Formula  Symmetry  System  Method  Remark  Result
Mn12Co12WGe11  P-62m, #189  -  BEEF-vdW  -  N(E) within ~0.4 eV of EF 0.820 states/eV per atom; spin polarization near the Fermi level -13.78 %; maximum spin magnetic moment on a single atom 2.654 μ_B
In3Al2N4As  Cm, #8  -  PBEsol  -  N(E) within ~0.4 eV of EF 0.075 states/eV per atom
Sc2Ti2N3  P-1, #2  -  r2SCAN+D3(BJ)-ATM  -  N(E) within ~0.4 eV of EF 0.394 states/eV per atom
ordered Ge1.5Si1.5C2  C2, #5  Ga replacing Si (GaSi) (site 3 of 3), site fraction 1/15  GFN1-xTB (tight binding)  -  N(E) within ~0.4 eV of EF 0.114 states/eV per atom
MgPd4Zn2Ga  P4/mmm, #123  neutral Pd vacancy (VPd), cell size N_atoms = 32  r2SCAN  -  N(E) within ~0.4 eV of EF 0.315 states/eV per atom
Ti2TaRu4Al  P4/mmm  Fe substituting for Ru, 1 in 16  HSE06  -  N(E) within ~0.4 eV of EF 0.085 states/eV per atom
Hf2Ta2V3C7  R3m, #160  Ti replacing vanadium (Ti_V) (site 3 of 3), doped with 16.7% titanium  r2SCAN  -  N(E) within ~0.4 eV of EF 0.336 states/eV per atom
CaCu4In8  C2/m  neutral Ca-on-In antisite (10-fold site), 26-atom cell  PBEsol  -  N(E) within ~0.4 eV of EF 0.332 states/eV per atom
NiSi2  I4/mmm, #139  Al replacing Ni (AlNi), -0.75% biaxial strain in the (001) plane, 1/8 doping  TPSS  -  N(E) within ~0.4 eV of EF 0.312 states/eV per atom
Co2Pd7Ni5  P3m1, #156  -  r2SCAN+rVV10  -  N(E) within ~0.4 eV of EF 1.045 states/eV per atom; spin polarization near the Fermi level -66.07 %; maximum spin magnetic moment on a single atom 2.195 μ_B
Zr4O  R-3  neutral O vacancy (site 1 of 2), 30-atom cell  r2SCAN  -  N(E) within ~0.4 eV of EF 0.642 states/eV per atom
V2Ru5Ir  Amm2  neutral Ir vacancy, 32-atom cell  OFR2  -  N(E) within ~0.4 eV of EF 1.095 states/eV per atom
Au  Im-3m  Zr substituting for Au, 1 in 32  HSE06  -  N(E) within ~0.4 eV of EF 0.231 states/eV per atom
Mg2Ni3In3  P63/mcm, #193  Ge replacing In (GeIn), site fraction 1/12  r2SCAN+SOC  -  N(E) within ~0.4 eV of EF 0.363 states/eV per atom
TiSnPt2Se8  P3m1  -  r2SCAN+SOC  -  N(E) within ~0.4 eV of EF 0.193 states/eV per atom
Sr3FeN3  P63/m  neutral Li interstitial, 28-atom cell  r2SCAN  -  N(E) within ~0.4 eV of EF 0.210 states/eV per atom; total magnetization of the cell 0.003 μ_B; maximum spin magnetic moment on a single atom 2.237 μ_B
Ca6IrAg5  Cmmm, #65  -  r2SCAN  -  N(E) within ~0.4 eV of EF 0.548 states/eV per atom
Cu2GeTe3  Cc, #9  neutral interstitial H (H_i), cell size N_atoms = 36  r2SCAN+SOC  -  N(E) within ~0.4 eV of EF 0.231 states/eV per atom
Pt3Ni5  C2/m, #12  Au replacing Ni (AuNi) (next to 9 Ni and 3 Pt), site fraction 1/15  HSE06  doubtful: the cells may be in different spin or electronic states, so their differences needn't come from the stated change  N(E) within ~0.4 eV of EF 0.251 states/eV per atom; spin polarization near the Fermi level 4.71 %; total magnetization of the cell 16.99 μ_B; maximum spin magnetic moment on a single atom 1.275 μ_B
ZrMoS2Te2  P3m1, #156  Nb replacing Mo (NbMo), site fraction 1/4  HSEsol  -  N(E) within ~0.4 eV of EF 0.212 states/eV per atom
Mo2RhPt  Pmm2, #25  -  mBEEF  -  N(E) within ~0.4 eV of EF 0.595 states/eV per atom
Sn2GeSi2  Imm2  In substituting for Si (site 4 of 4), 25% In  r2SCAN  -  N(E) within ~0.4 eV of EF 0.169 states/eV per atom
Ti  C2/m, #12  Hf substitutional (HfTi) (site 1 of 2), site fraction 1/36  LDA (VWN)  -  N(E) within ~0.4 eV of EF 1.525 states/eV per atom
Ti2NbSn  Ama2, #40  neutral Sn on the Ti site (SnTi) (site 2 of 2), cell size N_atoms = 32  HSE06  -  N(E) within ~0.4 eV of EF 0.867 states/eV per atom
Hf3Zr3CN5  Pmm2, #25  neutral N vacancy (VN) (site 4 of 5), cell size N_atoms = 24  r2SCAN  -  N(E) within ~0.4 eV of EF 0.304 states/eV per atom
Sc2CuAl  P4/mmm, #123  Zr replacing Sc (ZrSc), doped with 2.78% zirconium  PBEsol  -  N(E) within ~0.4 eV of EF 0.733 states/eV per atom
CoNi3Ge4  Pm  neutral Ge vacancy (site 3 of 4), 32-atom cell  PBEsol  -  N(E) within ~0.4 eV of EF 0.450 states/eV per atom
SrSi2  R-3m, #166  Eu replacing Sr (EuSr), site fraction 1/8  HSE06  -  N(E) within ~0.4 eV of EF 0.121 states/eV per atom; spin polarization near the Fermi level 4.97 %; total magnetization of the cell 7.033 μ_B; maximum spin magnetic moment on a single atom 6.962 μ_B
TaFe4Al3  P4/mmm, #123  neutral Al vacancy (VAl) (next to 5 Al, 8 Fe and 1 Ta), cell size N_atoms = 32  r2SCAN+rVV10  -  N(E) within ~0.4 eV of EF 0.701 states/eV per atom; spin polarization near the Fermi level -26.37 %; maximum spin magnetic moment on a single atom 2.702 μ_B
TaNb8  I4/mmm, #139  neutral interstitial N (N_i), cell size N_atoms = 27  r2SCAN  doubtful  N(E) within ~0.4 eV of EF 1.134 states/eV per atom
TiSi2  P3212, #153  Bi replacing Si (BiSi), site fraction 1/18  PBEsol  -  N(E) within ~0.4 eV of EF 0.397 states/eV per atom
YRhP  I41md, #109  -  optB88-vdW  -  N(E) within ~0.4 eV of EF 0.542 states/eV per atom